Computed values

With HISS, we obtain for NbPt₁₂Al₃ (space group #123) a DOS near EF (about ±0.4 eV) of 0.333 states/eV per atom.